Computed values

Formula  Space group  Case  Method  Remark  Result  experiment
CuPt-ordered GaAlAs2  R3m  at 0.5 GPa  MACE-MPA-0 (machine-learned potential)  -  lowest optical phonon at the zone centre (negative if imaginary) 70.93 cm⁻¹  -
InGaSn2O6  R3  -  SevenNet-0 (machine-learned potential)  -  lowest optical phonon at the zone centre (negative if imaginary) 78.26 cm⁻¹  -
ordered Ga₀.₅Al₀.₅Sb  P3m1  -  MACE-MPA-0 (machine-learned potential)  -  lowest optical phonon at the zone centre (negative if imaginary) 50.75 cm⁻¹  -
CuAlTi₂O₆  R3  -  rigid-ion Morse (force field)  -  lowest optical phonon at the zone centre (negative if imaginary) 102.5 cm⁻¹  -
ordered HgTe₀.₅S₀.₅  P-4m2  -  DFT-PBE  -  lowest optical phonon at the zone centre (negative if imaginary) 19.64 cm⁻¹  -
BaPd₂Sb₂  P4/mmm  (001) plane strained biaxially by -1%  DFT-PBEsol  -  lowest optical phonon at the zone centre (negative if imaginary) 52.17 cm⁻¹  -
CoPtNi₂Si₄  Pm  -  GFN1-xTB (tight binding)  doubtful: it relaxed to a cell whose proportions differ from the given one's by over 8%  lowest optical phonon at the zone centre (negative if imaginary) 75.05 cm⁻¹  -
cubic WO₃  -  +1.5% equibiaxial strain in (001), other strain components zero  DFT-PBEsol  -  lowest optical phonon at the zone centre (negative if imaginary) -343.9 cm⁻¹  -
MgBe2P2  P-3m1  -  DFT (LDA)  -  lowest optical phonon at the zone centre (negative if imaginary) 162.7 cm⁻¹; mean electronic relative permittivity 9.692; long-wavelength refractive index (mean over directions) 3.113; birefringence (extraordinary less ordinary index) 0.050  -
TiWCu₄  F-43m  -  EAM (force field)  -  lowest optical phonon at the zone centre (negative if imaginary) 71.27 cm⁻¹  -
Nb₃V₃S₈  Pm  -  MACE-MPA-0 (machine-learned potential)  -  lowest optical phonon at the zone centre (negative if imaginary) 71.21 cm⁻¹  -
Cs₂FeCdSi₆N₆  Fm-3m  -  MACE-MPA-0 (machine-learned potential)  -  lowest optical phonon at the zone centre (negative if imaginary) -114.5 cm⁻¹  -
2H delafossite AgInO₂  -  -  DFT (LDA)  -  lowest optical phonon at the zone centre (negative if imaginary) 19.77 cm⁻¹  -
SiC  R-3m  -  DFT (LDA)  -  lowest optical phonon at the zone centre (negative if imaginary) 193.0 cm⁻¹  -
tetragonal ZrO₂  -  uniaxial [001] strain of -2.4%  rigid-ion Morse (force field)  doubtful: this method may have relaxed the cell to another structure than the given one  lowest optical phonon at the zone centre (negative if imaginary) 451.6 cm⁻¹  -
ScGaO₃  R32  -  DFT-PBEsol  -  lowest optical phonon at the zone centre (negative if imaginary) 170.7 cm⁻¹; mean electronic relative permittivity 4.646; long-wavelength refractive index (mean over directions) 2.155; birefringence (extraordinary less ordinary index) -0.075  -
NaBr₂F  P4/mmm  -  revTPSS  doubtful  lowest optical phonon at the zone centre (negative if imaginary) 49.92 cm⁻¹  -
TaW₂N₃  P-6m2  -  PET-OMat-S (machine-learned potential)  -  lowest optical phonon at the zone centre (negative if imaginary) 76.78 cm⁻¹  -
Na₂Ga  I4/mcm  -  MACE-MPA-0 (machine-learned potential)  -  lowest optical phonon at the zone centre (negative if imaginary) 68.20 cm⁻¹  -
ordered Sn₀.₁₂₅Ge₀.₁₂₅Si₀.₇₅  R3m  -  GFN1-xTB (tight binding)  -  lowest optical phonon at the zone centre (negative if imaginary) 59.47 cm⁻¹  -
LiYTe2  R3m  -  PET-OMat-S (machine-learned potential)  -  lowest optical phonon at the zone centre (negative if imaginary) 20.96 cm⁻¹  -
Ag₂CaNI  P4/mmm  -  DFT-PBE  -  lowest optical phonon at the zone centre (negative if imaginary) 51.21 cm⁻¹  -
h-ScN  P63/mmc  -  DFT (LDA)  -  lowest optical phonon at the zone centre (negative if imaginary) 251.7 cm⁻¹  -
Hg4TeSe3  P-43m  -  DFT-PBEsol  -  lowest optical phonon at the zone centre (negative if imaginary) 13.39 cm⁻¹  -
KMgSb  P4/nmm  -1% biaxial strain in the (001) plane  DFT (LDA)  doubtful  lowest optical phonon at the zone centre (negative if imaginary) 76.82 cm⁻¹  -
Li₄AsH  I4₁/a  -  PET-MAD-S 1.6 (machine-learned potential)  -  lowest optical phonon at the zone centre (negative if imaginary) 98.12 cm⁻¹  -
ordered W₀.₅Mo₀.₅Se₂  -  2D slab  r2SCAN+SOC  -  lowest optical phonon at the zone centre (negative if imaginary) 103.7 cm⁻¹  -
ordered In₀.₅Ga₀.₅S₀.₅Se₀.₅  P-6m2  -  PBE+D3(BJ)  -  lowest optical phonon at the zone centre (negative if imaginary) 23.09 cm⁻¹  -
SrAl₂ZrO₆  R32  -  rigid-ion Morse (force field)  -  lowest optical phonon at the zone centre (negative if imaginary) -227.7 cm⁻¹  -
TiO2  Pnma  -3% biaxial strain in the (001) plane  DFT-PBEsol  -  lowest optical phonon at the zone centre (negative if imaginary) 31.78 cm⁻¹; mean electronic relative permittivity 4.380; long-wavelength refractive index (mean over directions) 2.093  unstrained TiO2 (phase not stated): refractive index = 2.58; unstrained TiO2 (rutile, P42/mnm): electronic permittivity = 7.37 (weighted mean over directions)
ordered Hf₀.₅Zr₀.₅  P-6m2  -  PET-OMat-S (machine-learned potential)  -  lowest optical phonon at the zone centre (negative if imaginary) 75.08 cm⁻¹  -
AlB₄N₅  Cm  -  rev-vdW-DF2  -  lowest optical phonon at the zone centre (negative if imaginary) 124.5 cm⁻¹  -